PBE0-D3(BJ) on r²SCAN+rVV10 geometries gives the reaction Zr-O + NH3 → Zr-NH2 + H-O of one molecule with one Zr-O bond in amorphous Zr2Al2O7 (at one 2.17 Å bond picked as typical, with the attacked Zr bonded to 8 O, and the leaving O to 1 Al and 2 Zr at angles of 97° and 112° to the bond) (remark: barely checked against measurements; a learned potential made the glass; other bonds change too; probably about 0.2 eV too low, to judge by coupled cluster on molecules; the search is unsure in glasses with a metal; includes the molecule's move from another atom, where it may react more easily; the attacked bond doesn't fully break) an activation barrier (from the molecule's lowest state beside the bond) of 2.57 eV. PBEsol ΔSCF on r²SCAN+rVV10 geometries predicts that a C atom (in C9H9O3Ru; bonded to 2 H and C, and to Pt of the surface) of the adsorbed product of the step Ru(dmbd)(CO)3 → C9H9O3Ru* + H* (Ru(dmbd)(CO)3 dissociates at a C-H bond of one of the diene's methyls; dmbd = 2,3-dimethylbutadiene) on Pt(111)-(2×2) with 0.25 ML of O in fcc sites (coverage 0.94 per nm²) (remark: not checked against measurements; the program warned about the relaxation's electronic state; the product may have lower forms) has a core-level C 1s binding-energy shift (relative to C bonded to 2 H, C and Ru in gaseous Ru(dmbd)(CO)3, after adding the adsorbate-free surface's work function) of -0.76 eV. PBEsol ΔSCF on r²SCAN+rVV10 geometries predicts that a Cl atom (in Cl2Hf; bonded to Hf, and to Hf of the surface; accepting an H bond from O) of the adsorbed product of the step O-H* + O-HfCl3* → (O)2HfCl2* + HCl (earlier: HfCl4 binds at O-H and loses Cl as HCl) on hydroxylated m-HfO2(001) slab with 7.6 bridge-bonded OH per nm² of surface (coverage 0.95 per nm²) (remark: not checked against measurements; the product may have lower forms) has a core-level Cl 2p3/2 binding-energy shift (relative to Cl bonded to Hf in gaseous HfCl4) of -2.08 eV. RPBE-D3//r²SCAN+rVV10 predicts that MgCp2 adsorbed on hydroxylated bixbyite In2O3(111), with 3.4 bridging OH per nm² (coverage 0.56 per nm², intact) (remark: not checked against measurements; partly dissociated, with a bond stretched by over 18%; a bond of the surface opens) has an adsorption energy (negative if bound) of -1.14 eV. HSE06 on r²SCAN geometries gives an In atom (bonded to 5 O and 1 H; to 6 O without the defect; 1.97 Å from the defect) at interstitial H (charge -1; as H on metal; nearest metals In at 1.9 Å, In at 2.0 Å, In at 2.2 Å, In at 3.0 Å and Zn at 3.3 Å) in amorphous In-Zn oxide (In:Zn = 2:1) (remark: such values missed their lab check, which had only other elements; a learned potential made the glass; usually not the lowest form at this charge; includes a lasting rearrangement of the glass) a quadrupole coupling C_Q of ¹¹⁵In of -106 MHz. optB86b-vdW predicts that a bilayer of GaSe-type GaInSe2 (Se-Ga-In-Se from the bottom) on GaSe-type GaInSe2 (Se-In-Ga-Se from the bottom) midway between AbbA BaaB and AbbA CbbC stacking (sites lettered from the bottom, anions in capitals) (remark: not checked against measurements; sensitive to the choice of valence shells) has an energy relative to AbbA BaaB stacking of 13.78 meV per unit cell and an interlayer spacing between the facing atomic planes of 3.262 Å. HSE06 hybrid DFT predicts that Si on Ga's site near the interface of amorphous Al2O3 on amorphous InGaZnO4 (0.3 Å into the amorphous InGaZnO4 from interface 2, at a site bonded to 5 O) (remark: one site in one model; a metastable level; the glass itself may hold the carrier; not converged with the cell's size; this method missed its lab check) has a transition level above valence band of amorphous InGaZnO4 (+2/+1) of 0.92 eV, a transition level below conduction band of amorphous InGaZnO4 (+2/+1) of 1.71 eV, a transition level above valence band of amorphous Al2O3 (+2/+1) of 0.79 eV and a transition level below conduction band of amorphous Al2O3 (+2/+1) of 4.65 eV. r2SCAN meta-GGA gives In-for-As substitution near the interface of HfO2 with In-terminated InAs(001) (8.2 Å into the InAs from interface 1, the upper cation-terminated (001) face of InAs against HfO2, at a site bonded to 4 In, Fermi level at the VBM of InAs, against tetragonal In and grey As) (remark: one site in one model; not converged with the cell's size; not checked against measurements) a formation energy (charge +2) of 2.52 eV. HSE06 on r²SCAN+rVV10 geometries gives Al,H-codoped monoclinic HfO2 (P21/c) with Al on 6.25% of cation sites and H on 3.12% of anion sites (stress-free, one quasi-random Hf30Al2O62H2 cell) (remark: not checked against measurements) a calculated band gap (counting any defect levels) of 5.44 eV. r2SCAN meta-GGA predicts that an In atom (bonded to 5 O; 3.17 Å from the defect) at an O vacancy holding two H (charge +2; as one H on metal and a hydroxyl; the missing O was bonded to 1 In and 2 Zn; nearest metals Zn at 1.9 Å, Zn at 2.0 Å, In at 2.2 Å, Zn at 2.7 Å and Zn at 3.1 Å) in amorphous In-Ga-Zn oxide (In:Ga:Zn = 5:1:6) (remark: not checked against measurements; a learned potential made the glass; without the cell's charged background, about 0.2 eV higher per unit of positive charge; with the core hole its sign may differ) has an initial-state In 1s binding-energy shift (relative to its element's mean in the defect-free film) of -0.17 eV and an initial-state In 1s binding-energy shift (relative to the same atom without the defect) of 0.19 eV. HSE06 hybrid DFT gives interstitial O near the a-Al2O3/a-In3GaZn2O8 interface (2.3 Å into the amorphous Al2O3 from interface 1, bonded to 2 O at charge +2, bonded to 1 Al + 1 In + 1 Zn at charge -2) (remark: one site in one model; the defect moves or rebonds away from this site; its depth differs with its charge; this method missed its lab check; includes rebonding) a mass-weighted displacement ΔQ between the charge states (0/-2) of 18.8 amu^½ Å. HSE06 on r²SCAN geometries predicts that a Zn atom (bonded to 4 O at 1.94 to 2.13 Å) (the higher in coupling of 2 such) in amorphous Ga-Zn oxide (Ga:Zn = 1:5) (defect-free, quenched sample 3) (remark: such values missed their lab check; a learned potential made the glass) has a quadrupole coupling C_Q of ⁶⁷Zn of 39.2 MHz. harmonic transition-state theory on RPBE//rev-vdW-DF2 predicts that the reaction SiH3N(CH3)2* → SiH2N(CH3)2* + H* on Ni-terminated δ-Ni2Si(100) (axes b < a < c) precovered with 3.8 N(CH3)2 per nm² (1.05 nm² cell) (remark: the surface itself rearranges; the layer rearranges into a higher form than its reference, and a lower one may exist; may be too fast, as any rise to the separated fragments isn't counted) has a log10 of the reaction probability per collision from the gas (300 °C, if the layer doesn't block it) of -9.3. PBEsol on HSE06 geometries predicts that a Si vacancy (charge -1; spin moment 1 μB; 2.1 Å into the Si from the interface; nearest its centre are Si at 1.5 Å, Si at 2.1 Å and Si at 2.1 Å) in a stack of SiO2/Si(001) interface at a compressive biaxial strain of 1.5% (remark: atoms' shifts narrowly missed their lab check; one small model of the interface) has an initial-state Si 2p binding-energy shift caused by the defect (one atom 3.2 Å from the defect's centre) of -0.13 eV, an initial-state Si 2p binding-energy shift caused by the defect (one atom 3.5 Å from the defect's centre, the lower in value of 2 sorts there) of -0.30 eV, an initial-state Si 2p binding-energy shift caused by the defect (one atom 3.5 Å from the defect's centre, the higher in value of 2 sorts there) of -0.14 eV, an initial-state Si 2p binding-energy shift caused by the defect (mean over 2 atoms 3.7 Å from the defect's centre) of -0.28 eV, an initial-state Si 2p binding-energy shift caused by the defect (one atom 3.9 Å from the defect's centre, the lower in value of 2 sorts there) of -0.50 eV and an initial-state Si 2p binding-energy shift caused by the defect (one atom 3.9 Å from the defect's centre, the higher in value of 2 sorts there) of -0.35 eV. r²SCAN molecular dynamics predicts that one impact of a neutral 25 eV Ne atom on amorphous SiO2 with 1.4 free OH per nm² (incident along the normal, on a line that passes 0.34 Å from O 0.6 Å below the top and 1.46 Å from Si 1.2 Å below the top, slab at 0 K) (remark: one trajectory, not a mean; a learned potential made the glass) has a greatest depth of the Ne (below the host's highest atom, negative above it) of 1.31 Å, a closest approach of the projectile to any H atom of 1.88 Å, a closest approach of the projectile to any O atom of 1.34 Å and a closest approach of the projectile to any Si atom of 2.04 Å. r2SCAN meta-GGA gives an O atom (bonded to 2 Ga and 2 Zn; 3.03 Å from the defect) at an O vacancy (charge +2; the missing O was bonded to 1 Ga and 2 Zn; nearest metals Zn at 2.5 Å, Zn at 2.5 Å, Ga at 2.8 Å, Ga at 3.1 Å and Ga at 3.4 Å) in amorphous GaZnO_x (Ga/Zn = 1/1) (remark: not checked against measurements; a learned potential made the glass; includes a lasting rearrangement of the glass; without the cell's charged background, about 0.2 eV higher per unit of positive charge; with the core hole its sign may differ) an initial-state O 1s binding-energy shift (relative to its element's mean in the defect-free film) of 0.62 eV and an initial-state O 1s binding-energy shift (relative to the same atom without the defect) of -0.01 eV. PBEsol on HSE06 geometries gives Pt substituting for Al in alpha-Al2O3 (charge +2, spin 1/2, about C1 symmetry, nucleus: Al with 6 O at 1.84 to 1.97 Å, 3.35 Å from the atom with the most spin) (remark: the isotropic part lacks core polarization) an isotropic ²⁷Al hyperfine coupling a of -6.79 MHz and an axial ²⁷Al hyperfine coupling b (A∥ = a + 2b) of 0.44 MHz. r2SCAN meta-GGA gives a Ga atom (bonded to 4 O; 3.90 Å from the defect) at an O vacancy holding one H (charge +1; as H on metal; the missing O was bonded to 1 In, 1 Ga and 1 Zn; nearest metals In at 1.7 Å, Zn at 2.1 Å, Ga at 2.4 Å, In at 3.2 Å and In at 3.4 Å) in a-InGaZnO (In:Ga:Zn = 2:3:1) (remark: such values missed their lab check; a learned potential made the glass; includes a lasting rearrangement of the glass) a quadrupole coupling C_Q of ⁷¹Ga of 20.1 MHz and a field-gradient asymmetry η of 0.60. HSE06 on r²SCAN geometries gives an H atom (of a hydroxyl; nearest O at 0.997 and 1.56 Å; its O has Zn at 1.90 Å (which has 4 O), Zn at 2.21 Å (5 O), In at 2.30 Å (6 O)) at interstitial H (charge -1; as a hydroxyl; nearest metals Zn at 2.3 Å, Zn at 2.4 Å, Ga at 2.6 Å, Zn at 2.6 Å and In at 3.0 Å) in a-InGaZnO (In:Ga:Zn = 1:3:6) (remark: such values missed their lab check, which had only other elements; a learned potential made the glass; metals trap two of the electrons, and in HSE06 such forms are almost never as stable as charge +1; includes a lasting rearrangement of the glass) a quadrupole coupling C_Q of ²H of 0.191 MHz and a field-gradient asymmetry η of 0.06. HSE06 on r²SCAN geometries predicts that a Ga atom (bonded to 4 O at 1.82 to 1.90 Å) in amorphous GaZnO_x (Ga/Zn = 1/2) (defect-free, quenched sample 4) (remark: such values missed their lab check; a learned potential made the glass) has a quadrupole coupling C_Q of ⁷¹Ga of 22.1 MHz. ωB97M-V/SMD//B3LYP-D4 gives the first transition state in the aqueous oxidation of the Si-Si bond of SiH2(NH2)-SiH3 (a cluster model of silicon-rich nitride) by HO2⁻ (3 further explicit waters, etchant at 1 mol/L, multistep oxidation; at this point: Si-O forms) a Si-Si Wiberg bond order (bond to the leaving group) of 0.97, an intrinsic atomic orbital charge on the central Si of 0.74 e and an intrinsic atomic orbital charge on the leaving Si of 0.41 e. r²SCAN+rVV10 predicts that a short-circuited metal-insulator-metal stack (metal: Mo(110), insulator: wurtzite Al0.67Sc0.33N(0001)) (8 cation planes thick, ordered alloy with zigzag chains of the rarer cation, bcc Mo strained to fit the film, single domain, with Ti in place of the metal of the electrode's first plane at its top interface, polarized toward the top interface, planes counted from the interface that the polarization points away from) (remark: not checked against measurements; an interface reacted) has an out-of-plane polar cation-anion offset in cation plane 1 of 0.53 Å, an out-of-plane polar cation-anion offset in cation plane 2 of 0.49 Å, an out-of-plane polar cation-anion offset in cation plane 3 of 0.50 Å, an out-of-plane polar cation-anion offset in cation plane 4 of 0.50 Å, an out-of-plane polar cation-anion offset in cation plane 5 of 0.50 Å and an out-of-plane polar cation-anion offset in cation plane 6 of 0.51 Å. PBE0-D3(BJ)//ωB97X-D3(BJ) gives the gas-phase abstraction channel Ir(EtCp)(CO)2 + CH3 → Ir(cyclo[C(CHCH3)CHCHCHCH])(CO)2 + CH4 (remark: the same calculation in ωB97M-V missed its lab check on activation energies) an activation enthalpy at 298 K (from separated reactants, doublet path) of 20.3 kJ/mol. BEEF-vdW + harmonic transition-state theory on rescaled rev-vdW-DF2 geometries and vibrations gives hydrogen diffusion toward the stepped Rh(211) surface from below (the most weakly bound atom of an adsorbed layer of 15.5 H atoms/nm² (11 per cell), with the others left on the surface, from its most stable site up to 2.15 Å deep to that on the surface, no tunneling) (remark: not checked against measurements) a log10 of the rate constant in s⁻¹ (200 °C) of 10.6, a log10 of the rate constant in s⁻¹ (300 °C) of 11.0 and a log10 of the rate constant in s⁻¹ (400 °C) of 11.3. G0W0@ωB97X-D3(BJ)//ωB97X-D3(BJ) gives gaseous InH2(OiPr) (name: dihydrido(isopropoxo)indium) (remark: not checked against measurements) a binding energy of occupied level 14 (counted from the highest, with levels of like energy grouped) of 23.7 eV, a binding energy of occupied level 15 (counted from the highest, with levels of like energy grouped) of 24.8 eV, a binding energy of occupied level 16 (counted from the highest, with levels of like energy grouped) of 24.9 eV and a binding energy of occupied level 17 (counted from the highest, with levels of like energy grouped) of 29.6 eV. PBEsol on HSE06 geometries gives a La–La defect pair (La_Hf–La_Hf) in zircon-type HfSiO4 (charge 0, spin 1, about C1 symmetry, nucleus: La with 8 O at 2.27 to 2.52 Å, part of the defect, 6.05 Å from the atom with the most spin) (remark: the defect's images may have set the spin's place; the isotropic part lacks core polarization) an isotropic ¹³⁹La hyperfine coupling a of -13.2 MHz and an axial ¹³⁹La hyperfine coupling b (A∥ = a + 2b) of 24.7 MHz. RPBE on r²SCAN geometries gives La diffusion via vacancies in cubic NiAl in Pm-3m, No. 221 (on Al's site, paired with a vacancy of Al) (remark: not checked against measurements; the host rearranges differently round the pair and the lone vacancy) a solute-vacancy binding energy (positive if they attract) of 1.74 eV. ωB97M-V//ωB97X-D3(BJ) predicts that the gas-phase dissociative ionization e⁻ + W(CO)4(NMe3) → W(CO)3(NMe3) + CO⁺ + 2 e⁻ (remark: not checked against measurements) has a thermochemical threshold energy at 0 K of 15.91 eV. HSE06 on r²SCAN+rVV10 geometries predicts that layered hexagonal (held flat) GaN with Ca on 8.33% of the cation sites and Ti on 8.33% of the cation sites (clamped to the wurtzite phase's (0001) plane at +2% biaxial strain, one quasi-random Ga40Ca4Ti4N48 cell) (remark: not checked against measurements) has an energy relative to the wurtzite film of 371.5 meV per formula unit. DD-PBE0 on HSE06 geometries gives Y substituting for Zr in monoclinic ZrO2 (charge 0, spin 1/2, about C1 symmetry, nucleus: O with 2 Zr at 2.17 to 2.19 Å and 1 Y at 2.37 Å, with the most spin) (remark: a lower, rearranged state exists) an isotropic ¹⁷O hyperfine coupling a of -38.9 MHz, an axial ¹⁷O hyperfine coupling b (A∥ = a + 2b) of -117 MHz, a quadrupole coupling eQVzz/h of ¹⁷O of -14.2 MHz and a net spin on the atom (in its Voronoi cell) of 0.793 electrons. DFT (PBEsol) predicts that the band of the Si-N stretch of NH2 bonded to Si (mixed with the motion of the slab's own bonds; the higher in wavenumber of 2 such; 2 modes per cell) at the reacting site after the step N-H* + SiMe3(NMe2) → N-SiMe3* + HNMe2 on a-Si3N4 surface (4.3 NH2 nm⁻², 4.3 NH nm⁻²) (1.2 nm² cell) (remark: not checked against measurements; one small patch, and a learned potential made the glass; the product may have lower forms; rough, from few k-points) has an infrared intensity (per cell, summed over both in-plane directions) of 240 km/mol. harmonic transition-state theory on rev-vdW-DF2 predicts that the reaction Mo((CH3)3CN)2(N(CH3)2)2* → Mo(CH3C(CH2)(CH3)N)((CH3)3CN)(N(CH3)2)2* + H* on Si-terminated tetragonal MoSi2(112) precovered with 4.8 CH3 per nm² (1.65 nm² cell) (remark: this method missed its lab check on clean surfaces' barriers; the surface itself rearranges; the layer rearranges into a higher form than its reference, and a lower one may exist; may be too fast, as any rise to the separated fragments isn't counted) has a log10 of the forward rate constant in s⁻¹ (200 °C) of -19.1, a log10 of the forward rate constant in s⁻¹ (300 °C) of -14.5, a log10 of the forward rate constant in s⁻¹ (400 °C) of -11.3 and a log10 of the reaction probability per collision from the gas (300 °C, if the layer doesn't block it) of -28.7.